Zn2MgS2Te (P3m1), neutral Mg_Zn defect (next to 1 S and 3 Te), 54-atom cell, from the pure elements | DFT (r2SCAN) | ΔE_f -0.73 eV
titanium hafnium niobium carbide TiHf2NbC4 (P2/m), neutral H_i defect, 32-atom cell, from the pure elements | DFT-PBEsol | ΔE_f 1.05 eV
HfZrSe2Te2 (P3m1), neutral Hf vacancy (next to 6 Te), 48-atom cell, from the pure elements | rVV10 (remark: doubtful: the cell, or its vacuum, may be too small for this result) | ΔE_f 3.90 eV
chromium platinum antimonide CrPt6Sb (P4/mmm), neutral V_Sb defect, 32-atom cell, from the pure elements | TM (remark: doubtful: it includes the strain energy of another functional's geometry) | ΔE_f 1.88 eV
Sc6As3PS2 (C2/m), neutral P_As defect (site 1 of 2), 36-atom cell, from the pure elements | SG4 (remark: doubtful: it includes the strain energy of another functional's geometry) | ΔE_f -0.26 eV
inverse spinel cobalt orthotitanate (Imma), neutral Ti_Co defect (4-fold site), 28-atom cell, from the pure elements | r²SCAN+rVV10 (remark: not the ground state) | ΔE_f -3.98 eV
Zr6Al2P (P31m), neutral Al-on-P antisite, 54-atom cell, from the pure elements | DFT-PBEsol | ΔE_f 3.52 eV
MnAg2GeTe4 (I-42m), neutral Te_Mn defect, 32-atom cell, from the pure elements | SOGGA (remark: doubtful: it includes the strain energy of another functional's geometry) | ΔE_f 1.11 eV
tantalum tungsten molybdenum nitride Ta2W3MoN6 (Cm), neutral O_i defect, 36-atom cell, from the pure elements | TM (remark: doubtful: it includes the strain energy of another functional's geometry) | ΔE_f 3.66 eV
Pb5MgS2Se4 (P-1), neutral V_Se defect (next to 6 Pb), 36-atom cell, from the pure elements | MACE-MPA-0 (machine-learned potential) | ΔE_f 1.95 eV
NbNi2 (I4/mmm), neutral Ni-on-Nb antisite, 27-atom cell, Ni-rich | rSCAN (remark: doubtful: it includes the strain energy of another functional's geometry) | ΔE_f 0.52 eV
rubidium yttrium thallium chloride RbYTl2Cl6 (R3), neutral Cu_i defect, 30-atom cell, from the pure elements | DFT-PBEsol | ΔE_f 2.65 eV
Zr-Co-Ni compound Zr3Co8Ni (Cm), neutral V_Co defect (site 3 of 4), 36-atom cell, from the pure elements | hybrid DFT (HSE06) (remark: doubtful: it includes the strain energy of another functional's geometry) | ΔE_f 1.53 eV
In-Sn compound In3Sn (P4/mmm), neutral V_In defect (site 1 of 2), 32-atom cell, In-rich | DFT (LDA) (remark: doubtful) | ΔE_f 0.40 eV
rock-salt LaSb (Fm-3m), neutral H interstitial, 32-atom cell, Sb-rich | r²SCAN+SOC | ΔE_f 0.83 eV
TlGeSbBr6 (P312), neutral Br_i defect, 27-atom cell, from the pure elements | r²SCAN+D3(BJ) | ΔE_f 0.51 eV